r²SCAN+SOC run on Ta3Nb5As3P5 [Cm], neutral interstitial H atom (H_i), 32-site supercell, all Δμ = 0 relative to the elemental phases (remark: doubtful: it includes the strain energy of another functional's geometry) finished: formation enthalpy = -0.12 eV